First-principles data

r2SCAN+rVV10 predicts that NiB(110)/MoO<sub>3</sub>(100) has a shortest nearest-neighbor distance across the interface of 1.84 Å and an interface dipole potential of -1.83 eV.
r2SCAN+rVV10 gives NdGa<sub>2</sub>(0001)/GaSb(111)A, lattice match 3 a shortest nearest-neighbor distance across the interface of 2.95 Å and an interface dipole potential of -0.363 eV.
r2SCAN+rVV10 predicts that BaNb<sub>4</sub>O<sub>6</sub>(001)/CaO(100) has a shortest nearest-neighbor distance across the interface of 2.24 Å and an interface dipole potential of 1.18 eV.
r2SCAN+rVV10 gives In(110)/CaGeN<sub>2</sub>(110) a shortest nearest-neighbor distance across the interface of 2.16 Å and an interface dipole potential of 0.496 eV.